DFT results

With r2SCAN, we obtain for the palladium silver antimonide Pd6Ag3Sb (space group P21/m) a Sb 5p electron count per atom (filled states) of 3.1 and a normalized first moment of the occupied Sb 5p projected density of states about EF of -4.71 eV. With r2SCAN, we obtain for SrCaLaSbO6 (space group P-1) a Sb 5p electron count per atom (filled states) of 1.1, a normalized first moment of the occupied Sb 5p projected density of states about the VBM of -3.85 eV, an O 2p electron count per atom (filled states) of 5.1 and a normalized first moment of the occupied O 2p projected density of states about the VBM of -1.61 eV. Calculations on C15H18ClNO (space group P-1) with r²SCAN+rVV10 yield a C 2p electron count per atom (filled states) of 2.8, a normalized first moment of the occupied C 2p projected density of states about the VBM of -4.74 eV, a H 1s electron count per atom (filled states) of 0.7, a normalized first moment of the occupied H 1s projected density of states about the VBM of -5.04 eV, an O 2p electron count per atom (filled states) of 4.3 and a normalized first moment of the occupied O 2p projected density of states about the VBM of -3.87 eV. With r2SCAN, we obtain for Ti3CAsN (space group P-3m1) a Ti 3d electron count per atom (filled states) of 2.7, a normalized first moment of the occupied Ti 3d projected density of states about EF of -3.14 eV, a C 2p electron count per atom (filled states) of 3.4, a normalized first moment of the occupied C 2p projected density of states about EF of -3.43 eV, an As 4s electron count per atom (filled states) of 1.6 and a normalized first moment of the occupied As 4s projected density of states about EF of -11.66 eV. With r2SCAN, we obtain for the lithium niobium osmium germanide LiNbOsGe (space group F-43m) a Ge 4p electron count per atom (filled states) of 3.1 and a normalized first moment of the occupied Ge 4p projected density of states about the VBM of -3.79 eV. Calculations on the hafnium chromium carbide HfCrC (space group P-62m) with r2SCAN yield a Hf 5d electron count per atom (filled states) of 3.0, a normalized first moment of the occupied Hf 5d projected density of states about EF of -3.27 eV, a Cr 3d electron count per atom (filled states) of 5.1, a normalized first moment of the occupied Cr 3d projected density of states about EF of -2.31 eV, a C 2p electron count per atom (filled states) of 3.4 and a normalized first moment of the occupied C 2p projected density of states about EF of -4.20 eV. With r2SCAN, we obtain for CsTe2O6 (space group R-3m) a Cs 5p electron count per atom (filled states) of 6.0, a normalized first moment of the occupied Cs 5p projected density of states about the VBM of -7.39 eV, a Te 5s electron count per atom (filled states) of 0.9, a normalized first moment of the occupied Te 5s projected density of states about the VBM of -10.24 eV, a Te 5p electron count per atom (filled states) of 1.3 and a normalized first moment of the occupied Te 5p projected density of states about the VBM of -7.01 eV. With r²SCAN+U, we obtain for the radium yttrium plutonium oxide Ra2YPuO6 (space group Fm-3m) an Y 4d electron count per atom (filled states) of 1.3, a normalized first moment of the occupied Y 4d projected density of states about the VBM of -2.62 eV, a Pu 6d electron count per atom (filled states) of 1.7, a normalized first moment of the occupied Pu 6d projected density of states about the VBM of -3.03 eV, a Pu 5f electron count per atom (filled states) of 4.6 and a normalized first moment of the occupied Pu 5f projected density of states about the VBM of -1.55 eV. Calculations on Ag2ZnGa (space group P4/mmm) with r2SCAN yield an Ag 4d electron count per atom (filled states) of 9.8, a normalized first moment of the occupied Ag 4d projected density of states about EF of -5.59 eV, a Zn 3d electron count per atom (filled states) of 10, a normalized first moment of the occupied Zn 3d projected density of states about EF of -8.04 eV, a Ga 4s electron count per atom (filled states) of 1.4 and a normalized first moment of the occupied Ga 4s projected density of states about EF of -6.30 eV. Calculations on TcSO6F (space group P21/c) with r²SCAN+rVV10 yield a Tc 4d electron count per atom (filled states) of 4.2, a normalized first moment of the occupied Tc 4d projected density of states about the VBM of -4.04 eV, a S 3p electron count per atom (filled states) of 1.2, a normalized first moment of the occupied S 3p projected density of states about the VBM of -6.60 eV, an O 2p electron count per atom (filled states) of 4.6 and a normalized first moment of the occupied O 2p projected density of states about the VBM of -2.44 eV. With r²SCAN+rVV10, we obtain for C8H7CdFO6 (space group P-1) a Cd 4d electron count per atom (filled states) of 10, a normalized first moment of the occupied Cd 4d projected density of states about the VBM of -6.10 eV, a H 1s electron count per atom (filled states) of 0.5, a normalized first moment of the occupied H 1s projected density of states about the VBM of -6.11 eV, a C 2p electron count per atom (filled states) of 2.5 and a normalized first moment of the occupied C 2p projected density of states about the VBM of -4.75 eV. Calculations on In2CrF6 (space group C2/m) with r²SCAN+U+rVV10 yield an In 5s electron count per atom (filled states) of 1.1, a normalized first moment of the occupied In 5s projected density of states about EF of -4.04 eV, an In 5p electron count per atom (filled states) of 0.9, a normalized first moment of the occupied In 5p projected density of states about EF of -4.08 eV, a Cr 3d electron count per atom (filled states) of 3.9 and a normalized first moment of the occupied Cr 3d projected density of states about EF of -3.68 eV. Calculations on LaPd7As2 (space group I4/mmm) with r2SCAN yield an As 4s electron count per atom (filled states) of 1.6, a normalized first moment of the occupied As 4s projected density of states about EF of -12.19 eV, an As 4p electron count per atom (filled states) of 3.5 and a normalized first moment of the occupied As 4p projected density of states about EF of -4.87 eV. With r²SCAN+rVV10, we obtain for C10H5Ag2N3O4 (space group Cc) an Ag 4d electron count per atom (filled states) of 9.8, a normalized first moment of the occupied Ag 4d projected density of states about the VBM of -2.28 eV, a C 2p electron count per atom (filled states) of 2.3, a normalized first moment of the occupied C 2p projected density of states about the VBM of -5.68 eV, an O 2p electron count per atom (filled states) of 4.7 and a normalized first moment of the occupied O 2p projected density of states about the VBM of -4.28 eV. With r²SCAN+rVV10, we obtain for C15H12Br2O3 (space group P-1) a Br 4p electron count per atom (filled states) of 5.0 and a normalized first moment of the occupied Br 4p projected density of states about the VBM of -2.41 eV. Calculations on Tl2FeCl4 (space group P21) with r²SCAN+U+rVV10 yield a Tl 6s electron count per atom (filled states) of 1.9, a normalized first moment of the occupied Tl 6s projected density of states about the VBM of -3.78 eV, a Tl 6p electron count per atom (filled states) of 0.7, a Fe 3d electron count per atom (filled states) of 6.2, a normalized first moment of the occupied Fe 3d projected density of states about the VBM of -3.67 eV and a Cl 3p electron count per atom (filled states) of 5.5. With r2SCAN, we obtain for the V-Fe-Pd compound VFe2Pd (space group P4/mmm) a V 3d electron count per atom (filled states) of 3.9, a normalized first moment of the occupied V 3d projected density of states about EF of -2.14 eV, a Fe 3d electron count per atom (filled states) of 6.7, a normalized first moment of the occupied Fe 3d projected density of states about EF of -2.80 eV, a Pd 4d electron count per atom (filled states) of 9.3 and a normalized first moment of the occupied Pd 4d projected density of states about EF of -4.05 eV. Calculations on B2 TmTl with r2SCAN yield a Tm 5d electron count per atom (filled states) of 2.0, a normalized first moment of the occupied Tm 5d projected density of states about EF of -2.37 eV, a Tl 6s electron count per atom (filled states) of 1.3, a normalized first moment of the occupied Tl 6s projected density of states about EF of -7.17 eV, a Tl 6p electron count per atom (filled states) of 2.2 and a normalized first moment of the occupied Tl 6p projected density of states about EF of -2.39 eV. With r2SCAN, we obtain for Pa2AsON (space group P3m1) an As 4p electron count per atom (filled states) of 3.4, a normalized first moment of the occupied As 4p projected density of states about EF of -2.83 eV, an O 2p electron count per atom (filled states) of 4.5, a normalized first moment of the occupied O 2p projected density of states about EF of -6.41 eV, a N 2p electron count per atom (filled states) of 3.7 and a normalized first moment of the occupied N 2p projected density of states about EF of -4.32 eV. Calculations on the calcium palladium uranium selenide CaPdUSe3 (space group P21/m) with r2SCAN yield a Pd 4d electron count per atom (filled states) of 9.3, a normalized first moment of the occupied Pd 4d projected density of states about EF of -2.61 eV, a U 6d electron count per atom (filled states) of 2.4, a U 5f electron count per atom (filled states) of 3.0, a normalized first moment of the occupied U 5f projected density of states about EF of -0.85 eV and a Se 4p electron count per atom (filled states) of 4.7. Calculations on the Ag-Zr-In compound Ag2ZrIn (space group P4mm) with r2SCAN yield an Ag 4d electron count per atom (filled states) of 9.8, a normalized first moment of the occupied Ag 4d projected density of states about EF of -5.02 eV, a Zr 4d electron count per atom (filled states) of 3.1, a normalized first moment of the occupied Zr 4d projected density of states about EF of -1.58 eV, an In 5s electron count per atom (filled states) of 1.1 and a normalized first moment of the occupied In 5s projected density of states about EF of -6.17 eV. With r2SCAN, we obtain for Th3In5 (space group Cmcm) an In 5p electron count per atom (filled states) of 2.0 and a normalized first moment of the occupied In 5p projected density of states about EF of -2.36 eV. With r2SCAN, we obtain for the yttrium indium germanide YInGe2 (space group P4/mmm) a Ge 4s electron count per atom (filled states) of 1.5, a normalized first moment of the occupied Ge 4s projected density of states about EF of -8.14 eV, a Ge 4p electron count per atom (filled states) of 2.6 and a normalized first moment of the occupied Ge 4p projected density of states about EF of -3.03 eV. With r2SCAN, we obtain for the U-Co-Sn compound U2Co2Sn (space group P4/mbm) a Sn 5s electron count per atom (filled states) of 1.2, a normalized first moment of the occupied Sn 5s projected density of states about EF of -7.96 eV, a Sn 5p electron count per atom (filled states) of 2.5 and a normalized first moment of the occupied Sn 5p projected density of states about EF of -3.06 eV.